First-principles data

When alpha-cristobalite SiO₂ (P4₁2₁2) is calculated with non-SCC DFTB (tight binding), the ΔE relative to C2/c is -5.04 meV/atom. When Mn4Co11Ge5 (R-3m) is calculated with DFT-PBE, the average volume per atom is 11.7 Å³/atom. When KTl₂VF₆ (P-1) is calculated with PBE+U, the unit cell dimension a is 6.199 angstrom, the b-axis length is 6.305 angstrom and the cell parameter along the c axis is 6.397 angstrom. We ran DFT-PBE on GaAl3O6 (Cm) (+2% biaxial strain in the (100) plane, other dimensions held) and found that its hole effective mass (harmonic mean over directions) is 3.889 m_e, its strain energy per atom is 9.703 meV/atom and its average of the two in-plane principal stresses (tension taken as positive) is 7.805 GPa.